First-principles data

Compound & Space group & Case & Method & Specific surface energy [J m⁻²] \\
\hline
HgSnF₆ & R-3 & (2-1-16)-oriented surface & rev-vdW-DF2 & 0.45 \\
B2 PdCu & - & (110)-oriented surface & r²SCAN & 1.64 \\